Calculated properties

According to ωB97M-V//ωB97X-D3(BJ), the pre-reaction complex of the gas-phase reaction Si(CH3)3(OCH3) + Si(OH)(CH3)(OSiH3)2 → Si(CH3)(OSiH3)2(OSi(CH3)3) + CH3OH (singlet; second reactant: a molecular model of a silanol beside a methyl; surface modeled: a low-k organosilicate) (remark: not checked against measurements) has an enthalpy change from the free reactants at 298 K of -40.1 kJ mol⁻¹. At the r2SCAN-D4//ωB97X-D3(BJ) level, the product complex of the gas-phase ligand exchange InF3 + Al(C2H5)3 → In(C2H5)F2 + Al(C2H5)2F (singlet) (remark: not checked against measurements) shows an enthalpy change from the free reactants at 298 K of -373.1 kJ mol⁻¹. According to r2SCAN-D4//ωB97X-D3(BJ), the complex of Al(SiCl3)(CH3)2 with HCl resulting from gas-phase silyl group transfer between Al(CH3)2Cl and SiHCl3 (calculated as a singlet) (remark: not checked against measurements) has an enthalpy change from the free reactants at 298 K of 110.5 kJ mol⁻¹. At the r2SCAN-D4//ωB97X-D3(BJ) level, the exit-channel complex of the gas-phase MoF6 + Al(C2H5)3 → Mo(C2H5)F5 + Al(C2H5)2F ligand exchange (calculated as a singlet) (remark: not checked against measurements) shows an enthalpy change from the free reactants at 298 K of -184.0 kJ mol⁻¹. At the PW6B95-D3(BJ)//ωB97X-D3(BJ) level, the pre-reactive complex for the oxidative addition reaction RhCl(PF3) + NH3 → RhH(NH2)Cl(PF3) in the gas phase (triplet multiplicity) (remark: not checked against measurements) shows an enthalpy change from the free reactants at 298 K of -88.3 kJ mol⁻¹. According to r2SCAN-D4//ωB97X-D3(BJ), the product complex of the gas-phase reaction HfCpCl3 + Si(OCH3)(OSiH3)3 → Hf(OSi(OSiH3)3)Cl3 + cyclo[CH(CH3)CHCHCHCH] (singlet; second reactant: a molecular model of a methoxy group; surface modeled: silica) (remark: not checked against measurements) has an enthalpy change from the free reactants at 298 K of -83.4 kJ mol⁻¹. At the PW6B95-D3(BJ)//ωB97X-D3(BJ) level, the product complex of the gas-phase silylation ZrCl4 + SiHCl3 → Zr(SiCl3)Cl3 + HCl (singlet) (remark: not checked against measurements) shows an enthalpy change from the free reactants at 298 K of 148.7 kJ mol⁻¹. According to ωB97M-V//ωB97X-D3(BJ), an intermediate of the gas-phase reaction Al(CH3CH(CH3)O)(CH3)2 + cyclo[OSiH2OSiH2OSiH2] → Al(OSiH2OSiH2OSiH2OCH(CH3)2)(CH3)2 (singlet, with both the old and the new bonds; second reactant: a molecular model of a siloxane ring of three Si; surface modeled: silica) (remark: not checked against measurements) has an enthalpy change from the free reactants at 298 K of -96.2 kJ mol⁻¹. At the r2SCAN-D4//ωB97X-D3(BJ) level, the reactant-side complex (gas-phase protolysis, HfCl4 + CH3OH → Hf(CH3O)Cl3 + HCl) (calculated as a singlet) (remark: not checked against measurements) shows an enthalpy change from the free reactants at 298 K of -78.2 kJ mol⁻¹. At the PW6B95-D3(BJ)//ωB97X-D3(BJ) level, the reactant complex of the gas-phase protolysis NbF5 + CH3OH → Nb(CH3O)F4 + HF (singlet) (remark: not checked against measurements) shows an enthalpy change from the free reactants at 298 K of -88.9 kJ mol⁻¹. According to r2SCAN-D4//ωB97X-D3(BJ), an intermediate of the gas-phase ligand exchange Cu(acac)2 + AlH(CH3)2 → CuH(acac) + Al(acac)(CH3)2 (doublet, with both the old and the new bonds; acac: acetylacetonate) (remark: not checked against measurements) has an enthalpy change from the free reactants at 298 K of -130.4 kJ mol⁻¹. At the PBE0-D3(BJ)//ωB97X-D3(BJ) level, the reactant complex of the gas-phase reaction Ru(chd)(CO)2 + Si(NH2)4 → RuH(NHSi(NH2)3)(chd)(CO)2 (singlet; second reactant: a molecular model of an amino group; surface modeled: silicon nitride; chd: 1,3-cyclohexadiene) (remark: not checked against measurements) shows an enthalpy change from the free reactants at 298 K of -106.6 kJ mol⁻¹.